Calculated properties

According to r2SCAN+rVV10, orthorhombic ordered Cs<sub>0.5</sub>Na<sub>0.5</sub>Sb [No. 62] has a density of states at the Fermi level of 0.17 per eV per atom. At the DFT-r2SCAN level, monoclinic MgAg<sub>4</sub>Zn<sub>2</sub>Ga<sub>2</sub> [No. 12] shows a density of states at the Fermi level of 0.26 per eV per atom. At the DFT-r2SCAN level, orthorhombic Hf<sub>3</sub>V<sub>2</sub>Al<sub>6</sub> [No. 59] shows a density of states at the Fermi level of 0.47 per eV per atom. According to DFT-r2SCAN, hexagonal Zr<sub>3</sub>PtAl<sub>3</sub>Si<sub>2</sub> [No. 189] has a density of states at the Fermi level of 0.62 per eV per atom. At the DFT-r2SCAN level, orthorhombic Y<sub>2</sub>NiZn<sub>3</sub> [No. 25] shows a density of states at the Fermi level of 0.70 per eV per atom. At the r2SCAN+rVV10 level, GeAsTe2 [Pmmm] shows a density of states at the Fermi level of 0.48 per eV per atom. At the DFT-r2SCAN level, LaScNi2As2 [P-3m1] shows a density of states at the Fermi level of 0.28 per eV per atom. At the DFT-r2SCAN level, tetragonal ordered Sr<sub>0.5</sub>Ca<sub>0.5</sub>Ni<sub>4</sub>Sn<sub>2</sub> [No. 97] shows a density of states at the Fermi level of 0.63 per eV per atom. At the DFT-r2SCAN level, cubic TiCrRhAl [No. 216] shows a density of states at the Fermi level of 0.79 per eV per atom. According to DFT-r2SCAN, hexagonal NpZn<sub>3</sub>P<sub>3</sub> [No. 194] has a density of states at the Fermi level of 0.066 per eV per atom. At the DFT-r2SCAN level, LaPd [Cmcm] shows a density of states at the Fermi level of 0.71 per eV per atom. According to r2SCAN+U, monoclinic KNiOs<sub>2</sub>O<sub>8</sub> [No. 12] has a density of states at the Fermi level of 0.15 per eV per atom. At the DFT-r2SCAN level, tetragonal YNiIrSi<sub>2</sub> [No. 119] shows a density of states at the Fermi level of 0.34 per eV per atom. At the DFT-r2SCAN level, tetragonal Ba<sub>2</sub>In<sub>7</sub>Ge [No. 115] shows a density of states at the Fermi level of 0.26 per eV per atom. At the r2SCAN+rVV10 level, orthorhombic La<sub>2</sub>GeSb [No. 63] shows a density of states at the Fermi level of 0.50 per eV per atom. According to DFT-r2SCAN, tetragonal Nb<sub>14</sub>WFe [No. 123] has a density of states at the Fermi level of 1.10 per eV per atom.